Simulation summary

Zr₂Mo₃Ge₄ (#14); r2SCAN meta-GGA; mean Bader effective charge Q_B of Zr 1.48 e; mean Bader effective charge Q_B of Mo 0.26 e; mean Bader effective charge Q_B of Ge -0.93 e
Mg₄In₂Ga (#71); r2SCAN meta-GGA; interband contribution to ε_2 at 3 eV 8.2; interband contribution to ε_2 at 5 eV 1.2
Rb₆Te₂O₉ (#15); r2SCAN meta-GGA; elastic modulus c11 44.1 GPa; elastic modulus c12 20.8 GPa; elastic modulus c13 22.9 GPa; elastic modulus c22 48.1 GPa; elastic modulus c23 21.9 GPa; elastic modulus c33 52.0 GPa
Sr₃WO₅Cl₂ (#63); r2SCAN meta-GGA; mean Bader effective charge Q_B of Sr 1.65 e; mean Bader effective charge Q_B of W 3.01 e; mean Bader effective charge Q_B of O -1.26 e; mean Bader effective charge Q_B of Cl -0.84 e
Y2FeIn (P4/mmm); r2SCAN meta-GGA; principal component of the electric field gradient at the yttrium site 0.96 ×10²¹ V/m²; η of the EFG at Y 0.00; principal component of the electric field gradient at the iron site -6.21 ×10²¹ V/m²; η of the EFG at Fe 0.00; principal component of the electric field gradient at the indium site -10.3 ×10²¹ V/m²; η of the EFG at In 0.00
Y₂ZnGe₂ (#127); r2SCAN meta-GGA; shortest Ge–Ge distance 2.50 Å; Zn–Ge nearest-neighbor distance 2.79 Å; Y–Ge nearest-neighbor distance 2.89 Å
Na₃Sr₂US₆ (#12); r2SCAN+rVV10; conduction-band effective mass 10.00 mₑ
BaYTe2F (P4/mmm); r2SCAN+rVV10; effective mass of conduction electrons within the a–b plane 0.21 mₑ; effective electron mass in the c direction 1.7 mₑ
Sc₂FePt₉ (#123); r2SCAN meta-GGA; Fe–Pt nearest-neighbor distance 2.74 Å; shortest Pt–Pt distance 2.74 Å; Sc–Pt nearest-neighbor distance 2.79 Å
Ga₂SbOCl₇ (#11); r2SCAN+rVV10; principal component of the electric field gradient at the gallium site 6.66 ×10²¹ V/m²; η of the EFG at Ga 0.45; magnitude of the Ga quadrupole coupling constant 27.6 MHz; highest-frequency Ga NQR line 14.2 MHz; principal component of the electric field gradient at the antimony site -32.2 ×10²¹ V/m²; η of the EFG at Sb 0.65
Sr₇O(BO₃)₄ (#15); r2SCAN meta-GGA; atomic volume 13.7 Å3/atom
CaFeIrSi₂ (#119); r2SCAN meta-GGA; Fe–Si nearest-neighbor distance 2.37 Å; Ir–Si nearest-neighbor distance 2.37 Å; Ca–Si nearest-neighbor distance 3.10 Å